Calculated properties

When InGa<sub>4</sub>PAs<sub>4</sub> in R3m, No. 160 ((0001)-plane biaxial strain: +1.5%, cell clamped out of plane) is calculated with HSE06, the calculated band gap is 0.76 eV.
When Al<sub>4</sub>NAs<sub>3</sub> in Amm2, No. 38 is calculated with r2SCAN, the atomic volume is 19.2 Å³/atom.
When Ca<sub>3</sub>GeO in Imma, No. 74 (+0.75% (001) biaxial strain) is calculated with PBEsol, the strain energy per atom is 1.001 meV atom⁻¹ and the average in-plane normal stress (+ tensile, − compressive) is 1.035 GPa.
In experiments on GaP (zincblende, F-43m), the formation enthalpy is -100.2 kJ/mol, or -0.5193 eV/atom (298 K). We ran PBEsol on gallium phosphide in P4<sub>2</sub>/mnm, No. 136 and found that its heat of formation is -0.32 eV per atom.
We ran r2SCAN on Sc<sub>4</sub>S in R-3m, No. 166 (under an applied pressure of 1 GPa) and found that its (V − V<sub>0</sub>)/V<sub>0</sub> is -1.511 %.
When HgZn<sub>5</sub>Se<sub>6</sub> in P3m1, No. 156 is calculated with PBEsol, the bulk elastic modulus is 62 GPa.
We ran r2SCAN on SrRhF<sub>6</sub> in R-3, No. 148 and found that its total magnetic moment per atom is 0.12 Bohr magnetons per atom.
We ran MACE-MPA-0 (machine-learned potential) on Zr<sub>3</sub>Mn<sub>3</sub>Co<sub>3</sub>Si<sub>2</sub>Ge in Imm2, No. 44 and found that its transverse acoustic velocity v<sub>T</sub> in polycrystalline form is 2.986 km s⁻¹ and its Debye temperature from elastic constants is 415.1 K.